Computed values

Calculations on CsKS (F-43m, No. 216) with PBEsol+SOC (remark: doubtful) yield a hole effective mass (harmonic mean over directions) of 2.422 mₑ.
With LDA, we obtain for CaMgPtGaO6 (R3, No. 146) an atomic volume of 10.6 A^3/atom.
Calculations on MnAlSi (I4/mmm) (on the lattice of MnGaSi) with PET-OMat-S (machine-learned potential) yield a lowest optical-branch frequency at the BZ center (negative for an imaginary mode) of 118.0 1/cm.
With SevenNet-l3i5 (machine-learned potential), we obtain for TlInZnSiTe4 (I222, No. 23) (+0.5% [100] uniaxial strain) (remark: without LO-TO splitting) a highest Γ-point phonon frequency of 326 1/cm.